First-principles data

Formula & System & Method & Remark & Result \\
\hline
4H-SiC(0001), with one H on each top Si atom & etch step (*C)3Si• + SF4(g) → (*C)3SiF + SF3(g) (the dangling bond taking F from SF4), 0.98 nm² cell & transition-state theory on HSE06-D3(BJ)//r2SCAN+rVV10 & this method missed its lab check on barriers; on the hexagonally stacked one of this polytype's two terraces; semilocal DFT tends to lower or remove radicals' barriers & log₁₀[r(1 Torr, 25 °C)/s⁻¹] for reaction from the gas phase (r per free site) -3.0; log₁₀[r(1 Torr, 250 °C)/s⁻¹] for reaction from the gas phase (r per free site) -0.6; log₁₀[r(1 Torr, 600 °C)/s⁻¹] for reaction from the gas phase (r per free site) 0.9; log10 of the rate constant in s⁻¹ for reaction from the adsorbed state at 25 °C 2.6; log10 of the rate constant in s⁻¹ for reaction from the adsorbed state at 250 °C 7.1; log10 of the rate constant in s⁻¹ for reaction from the adsorbed state at 600 °C 9.5 \\
α-quartz SiO$_{2}$(10-10) with 7.6 vicinal silanols per nm² & etch step (*O)SiF3 + HF(g) → *OH + SiF4(g) (HF breaking the last Si-O back bond; once the site has reacted with 2 HF), 1.31 nm² cell & transition-state theory on rev-vdW-DF2//r2SCAN+rVV10 & r2SCAN+rVV10 missed its lab check on barriers & log₁₀[r(1 Torr, 25 °C)/s⁻¹] for reaction from the gas phase (r per free site) -8.8; log₁₀[r(1 Torr, 250 °C)/s⁻¹] for reaction from the gas phase (r per free site) -4.2; log₁₀[r(1 Torr, 600 °C)/s⁻¹] for reaction from the gas phase (r per free site) -1.7; log10 of the rate constant in s⁻¹ for reaction from the adsorbed state at 25 °C -7.3; log10 of the rate constant in s⁻¹ for reaction from the adsorbed state at 250 °C 1.1; log10 of the rate constant in s⁻¹ for reaction from the adsorbed state at 600 °C 5.6 \\
(2×1) Si(100) with one fluorine atom chemisorbed on each atom of the surface dimers & etch step (*Si)2(*SiF)Si• + SF4(g) → (*Si)2(*SiF)SiF + SF3(g) (the dangling bond taking F from SF4), 1.18 nm² cell & transition-state theory on HSE06-D3(BJ)//r2SCAN+rVV10 with a ωB97M-V cluster correction & r2SCAN+rVV10 missed its lab check on barriers; semilocal DFT tends to lower or remove radicals' barriers & log₁₀[r(1 Torr, 25 °C)/s⁻¹] for reaction from the gas phase (r per free site) -0.9; log₁₀[r(1 Torr, 250 °C)/s⁻¹] for reaction from the gas phase (r per free site) 0.5; log₁₀[r(1 Torr, 600 °C)/s⁻¹] for reaction from the gas phase (r per free site) 1.4; log10 of the rate constant in s⁻¹ for reaction from the adsorbed state at 25 °C 9.4 \\
amorphous Si$_{2}$N$_{2}$O terminated with 1.7 NH$_{2}$, 3.4 OH and 3.4 NH groups per nm² & etch step (*O)2Si(OH)2 + H2O(g) → (*O)Si(OH)3 + *OH (H2O breaking the Si-O back bond, with a neighbouring group of the surface as the proton's relay; once the site has reacted with 1 H2O), at the Si that starts bonded to O at 1.60, O at 1.63, O at 1.63 and O at 1.63 Å, whose 1.63 Å bond breaks, 1.18 nm² cell & transition-state theory on RPBE//r2SCAN+rVV10 & r2SCAN+rVV10 missed its lab check on barriers; its edge-sharing tetrahedra may be unusually reactive; one patch of a glass that a learned potential made; one site of one small amorphous model; the surface is metastable, as it has a lower form; this method's largest rise lies between other states & log₁₀[r(1 Torr, 250 °C)/s⁻¹] for reaction from the gas phase (r per free site) -2.8; log₁₀[r(1 Torr, 600 °C)/s⁻¹] for reaction from the gas phase (r per free site) -0.8; log10 of the rate constant in s⁻¹ for reaction from the adsorbed state at 25 °C -1.3; log10 of the rate constant in s⁻¹ for reaction from the adsorbed state at 250 °C 4.7; log10 of the rate constant in s⁻¹ for reaction from the adsorbed state at 600 °C 8.0 \\
monolayer WSe2 & etch step Cl2(g) → Cl (held as an anion, near the surface but with no covalent bond to it) + Cl (on 1 Se) (Cl2 breaking its Cl-Cl bond), 1.51 nm² cell & transition-state theory on HSE06-D3(BJ)//r2SCAN+rVV10 & not checked against measurements & log₁₀[r(1 Torr, 25 °C)/s⁻¹] for reaction from the gas phase (r per free site) -15.5; log₁₀[r(1 Torr, 250 °C)/s⁻¹] for reaction from the gas phase (r per free site) -7.7; log₁₀[r(1 Torr, 600 °C)/s⁻¹] for reaction from the gas phase (r per free site) -3.3; log10 of the rate constant in s⁻¹ for reaction from the adsorbed state at 25 °C -11.0; log10 of the rate constant in s⁻¹ for reaction from the adsorbed state at 250 °C -1.0; log10 of the rate constant in s⁻¹ for reaction from the adsorbed state at 600 °C 4.3 \\
β-Si3N4(0001) with 6.0 NH2 and 6.0 NH per nm² & reaction N-H* + AlHMe2 → N-AlMe2* + H2 (first ligand exchange), 1.50 nm² cell & transition-state theory on r2SCAN+rVV10 & this method missed its lab check on barriers & log10 of the pseudo-first-order rate constant (s⁻¹) for reaction of a free site with the gas at 1 Torr and 400 °C 3.5; log10 of the rate constant (s⁻¹) for reaction from the adsorbed state at 100 °C -0.9; log10 of the rate constant (s⁻¹) for reaction from the adsorbed state at 200 °C 2.0; log10 of the rate constant (s⁻¹) for reaction from the adsorbed state at 300 °C 3.9; log10 of the rate constant (s⁻¹) for reaction from the adsorbed state at 400 °C 5.2 \\
(2×1) Ge(100) with one hydrogen atom chemisorbed on each atom of the surface dimers & etch step (*Ge)2(*GeH)Ge(OCH3) + HCl(g) → (*Ge)2GeCl(OCH3) + *GeH2 (HCl breaking the Ge-Ge dimer bond), 1.28 nm² cell & transition-state theory on RPBE//r2SCAN+rVV10 & r2SCAN+rVV10 missed its lab check on barriers & log₁₀[r(1 Torr, 25 °C)/s⁻¹] for reaction from the gas phase (r per free site) -19.8; log₁₀[r(1 Torr, 250 °C)/s⁻¹] for reaction from the gas phase (r per free site) -10.0; log₁₀[r(1 Torr, 600 °C)/s⁻¹] for reaction from the gas phase (r per free site) -4.6 \\
clean GaAs (110) facet & reaction PH3(g) → PH2* + H* (dissociative adsorption; PH2 goes to the Al atom and H to the As atom) at two bonded surface atoms (bare Al and bare As), 1.35 nm² cell & transition-state theory on HSE06-D3(BJ)//r2SCAN+rVV10 & r2SCAN+rVV10 missed its lab check on barriers & log10 of the gas-surface reaction rate in s⁻¹ per free site at a reactant gas pressure of 1 Torr and 400 °C 0.4; log10 of the gas-surface reaction rate in s⁻¹ per free site at a reactant gas pressure of 1 Torr and 550 °C 0.8; log10 of the gas-surface reaction rate in s⁻¹ per free site at a reactant gas pressure of 1 Torr and 700 °C 1.2; log10 of the rate constant in s⁻¹ from the adsorbed state at 400 °C 2.5; log10 of the rate constant in s⁻¹ from the adsorbed state at 550 °C 4.4; log10 of the rate constant in s⁻¹ from the adsorbed state at 700 °C 5.6 \\
bare rutile GeO2(110) & etch step COF2(g) → COF (on 1 O) + F (on 1 Ge) (COF2 breaking its C-F bond), 1.07 nm² cell & transition-state theory on RPBE//r2SCAN+rVV10 & not checked against measurements; sensitive to the slab's thickness & log₁₀[r(1 Torr, 25 °C)/s⁻¹] for reaction from the gas phase (r per free site) -13.9; log₁₀[r(1 Torr, 250 °C)/s⁻¹] for reaction from the gas phase (r per free site) -7.6; log₁₀[r(1 Torr, 600 °C)/s⁻¹] for reaction from the gas phase (r per free site) -4.0 \\
amorphous InGaZnO4 with 6.9 OH per nm² & reaction O-SiMe2(NMe2)* + H2O → O-SiMe2(OH)* + HNMe2 (co-reactant's ligand exchange; following O-H* + SiMe2(NMe2)2 → O-SiMe2(NMe2)* + HNMe2; the grafted Si is bonded to one O of the surface), 1.16 nm² cell & transition-state theory on r2SCAN+rVV10 & this method missed its lab check on barriers; a higher saddle may lie on the way; one patch of a glass that a learned potential made & log10 of the pseudo-first-order rate constant (s⁻¹) for reaction of a free site with the gas at 1 Torr and 100 °C -0.8; log10 of the pseudo-first-order rate constant (s⁻¹) for reaction of a free site with the gas at 1 Torr and 200 °C -0.4; log10 of the pseudo-first-order rate constant (s⁻¹) for reaction of a free site with the gas at 1 Torr and 300 °C -0.1; log10 of the pseudo-first-order rate constant (s⁻¹) for reaction of a free site with the gas at 1 Torr and 400 °C 0.2; log10 of k in s⁻¹ for the step from an intermediate over the barrier at 100 °C 0.1; log10 of k in s⁻¹ for the step from an intermediate over the barrier at 200 °C 2.7 \\
Si0.5Ge0.5(100)-(2×1), with one Cl on each dimer atom & etch step (*Ge)GeCl3 + H(g) → *Ge• + GeHCl3(g) (H• breaking the last Ge-Ge back bond; once the site has reacted with 2 Cl2), at a site with one Ge that starts bonded to Cl at 2.17, Cl at 2.17, Cl at 2.19 and Ge at 2.57 Å, whose 2.57 Å bond breaks, 1.22 nm² cell & transition-state theory on rev-vdW-DF2//r2SCAN+rVV10 & r2SCAN+rVV10 missed its lab check on barriers; a lower path may exist; includes the strain of a crowded layer; one random arrangement of the alloy; semilocal DFT tends to lower or remove radicals' barriers & log₁₀[r(1 Torr, 25 °C)/s⁻¹] for reaction from the gas phase (r per free site) 2.8; log₁₀[r(1 Torr, 250 °C)/s⁻¹] for reaction from the gas phase (r per free site) 3.7; log₁₀[r(1 Torr, 600 °C)/s⁻¹] for reaction from the gas phase (r per free site) 4.3 \\
unpassivated MgO(100) surface & ligand transfer O* + CF4 → O-CF3* + F*, which hands F to a top Mg atom (originally bonded to 5 O), 1.41 nm² cell & transition-state theory on rev-vdW-DF2//r2SCAN+rVV10 & not checked against measurements & log10 of the rate of passing over the activation barrier in s⁻¹ per available site, gas reactant at 1 Torr, 150 °C -22.2; log10 of the rate of passing over the activation barrier in s⁻¹ per available site, gas reactant at 1 Torr, 250 °C -17.6; log10 of the rate of passing over the activation barrier in s⁻¹ per available site, gas reactant at 1 Torr, 350 °C -14.5; log10 of the rate constant (s⁻¹) from the adsorbed state at 150 °C -13.6; log10 of the rate constant (s⁻¹) from the adsorbed state at 250 °C -8.8 \\
ScF$_{3}$(100) at its fivefold site & ligand transfer F* + SOCl2 → Cl* + SOFCl, which hands Cl to a top Sc atom (originally bonded to 5 F), 1.62 nm² cell & transition-state theory on r2SCAN+rVV10 & this method missed its lab check on barriers; a lower path may exist; the products lie above the transition state & log10 of the rate of passing over the activation barrier in s⁻¹ per available site, gas reactant at 1 Torr, 250 °C 2.9; log10 of the rate of passing over the activation barrier in s⁻¹ per available site, gas reactant at 1 Torr, 350 °C 2.5; log10 of the rate constant (s⁻¹) from the adsorbed state at 150 °C 2.6; log10 of the rate constant (s⁻¹) from the adsorbed state at 250 °C 4.5; log10 of the rate constant (s⁻¹) from the adsorbed state at 350 °C 5.7 \\
F-covered monoclinic ZrO$_{2}$(-111), 18.0 F atoms/nm² & ligand transfer F* + HCOOH → HCOO* + HF, which hands HCOO to a top Zr atom (originally bonded to 5 F and 3 O), 1.33 nm² cell & transition-state theory on HSE06-D3(BJ)//r2SCAN+rVV10 & r2SCAN+rVV10 missed its lab check on barriers; the products lie above the transition state; the starting site has a lower form; the surface is metastable, as it has a lower form & log10 of the rate of passing over the activation barrier in s⁻¹ per available site, gas reactant at 1 Torr, 250 °C 3.0; log10 of the rate of passing over the activation barrier in s⁻¹ per available site, gas reactant at 1 Torr, 350 °C 2.6; log10 of the rate constant (s⁻¹) from the adsorbed state at 150 °C 2.2; log10 of the rate constant (s⁻¹) from the adsorbed state at 250 °C 4.1; log10 of the rate constant (s⁻¹) from the adsorbed state at 350 °C 5.4 \\
diamond(001)-2×1, otherwise covered with H & reaction H(g) + CH3* → CH4(g) (abstraction by a radical) at a surface C atom, a neighbouring C bears H, 1.01 nm² cell & transition-state theory on HSE06-D3(BJ)//r2SCAN+rVV10 & r2SCAN+rVV10 missed its lab check on barriers & log10 of the gas-surface reaction rate in s⁻¹ per free site at a reactant gas pressure of 1 Torr and 700 °C -1.5; log10 of the gas-surface reaction rate in s⁻¹ per free site at a reactant gas pressure of 1 Torr and 900 °C -0.3; log10 of the gas-surface reaction rate in s⁻¹ per free site at a reactant gas pressure of 1 Torr and 1100 °C 0.6 \\
fluorinated α-Al$_{2}$O$_{3}$(0001), θ(F) = 15.3 nm⁻² & ligand transfer F* + SnCl4 → Cl* + SnFCl3, which hands Cl to a top Al atom (originally bonded to 3 O and 3 F), 1.37 nm² cell & transition-state theory on HSE06-D3(BJ)//r2SCAN+rVV10 & r2SCAN+rVV10 missed its lab check on barriers; a lower path may exist; a surface atom is also pulled from its site; the products lie above the transition state & log10 of the rate of passing over the activation barrier in s⁻¹ per available site, gas reactant at 1 Torr, 150 °C -26.4; log10 of the rate of passing over the activation barrier in s⁻¹ per available site, gas reactant at 1 Torr, 250 °C -21.0; log10 of the rate of passing over the activation barrier in s⁻¹ per available site, gas reactant at 1 Torr, 350 °C -17.3; log10 of the rate constant (s⁻¹) from the adsorbed state at 150 °C -20.5; log10 of the rate constant (s⁻¹) from the adsorbed state at 250 °C -14.1; log10 of the rate constant (s⁻¹) from the adsorbed state at 350 °C -9.8 \\